First-principles data

MACE-MPA-0 (machine-learned potential) predicts that ZrNbMo in Imma has a shear modulus (Hill average) of 53.87 GPa, a Young's modulus (Hill average) of 143.5 GPa and a Poisson's ratio (Hill average) of 0.332.